Computed values

* Pa2 Se5 Sr1 [I4/mcm]: HSE calculated direct band gap 0.71 eV
* Br6 Cd1 Na1 Np1 [P-31c]: r²SCAN+U calculated direct band gap 2.61 eV, calculated electronic band gap Eg with SOC included 2.31 eV
* Li1 Na1 O3 Rh1 [C2/m]: HSE calculated direct band gap 1.20 eV
* Mg1 Mn1 S4 Zn2 [I-42m]: HSE calculated direct band gap 3.36 eV
* Al2TiI4Br4 [C2/m]: r²SCAN+U+rVV10 calculated direct band gap 2.38 eV, calculated electronic band gap Eg with SOC included 2.33 eV
* Ba2 H6 Ni1 [Cmce]: HSE calculated direct band gap 2.70 eV, calculated electronic band gap Eg with SOC included 2.68 eV
* Mg3 Ni5 O8 [R-3m]: HSE calculated direct band gap 4.74 eV
* C8H17N3O4 [P21]: HSE calculated direct band gap 6.25 eV, calculated electronic band gap Eg with SOC included 6.17 eV
* Ag1 Br6 Rb1 Y1 [C2]: r²SCAN+rVV10 calculated direct band gap 0.53 eV
* C8H18Cu3N12O6S2 [P-1]: HSE calculated direct band gap 3.21 eV
* O7 P2 Pd2 [C2/c]: GW (G0W0 from r²SCAN) calculated direct band gap 3.03 eV, VBM quasiparticle weight Z 0.68, Z(CBM) 0.71, calculated electronic band gap Eg with SOC included 2.93 eV, calculated spin-orbit-corrected direct band-gap energy 2.99 eV
* Fe1 Sb1 Tc1 Ti1 [F-43m]: HSE calculated direct band gap 1.78 eV, calculated electronic band gap Eg with SOC included 1.32 eV, calculated spin-orbit-corrected direct band-gap energy 1.77 eV
* Bi2 Ca1 K2 Mg1 [P-4m2]: HSE calculated direct band gap 1.20 eV, calculated electronic band gap Eg with SOC included 0.69 eV, calculated spin-orbit-corrected direct band-gap energy 0.69 eV
* C3H9SBr [P2_1/m]: HSE calculated direct band gap 5.54 eV, calculated electronic band gap Eg with SOC included 5.39 eV
* F1 N2 Tl1 [Cm]: HSE calculated direct band gap 4.34 eV, calculated electronic band gap Eg with SOC included 3.92 eV, calculated spin-orbit-corrected direct band-gap energy 4.24 eV
* RaCl2 [Fm-3m]: HSE calculated direct band gap 6.58 eV, calculated electronic band gap Eg with SOC included 6.46 eV, calculated spin-orbit-corrected direct band-gap energy 6.48 eV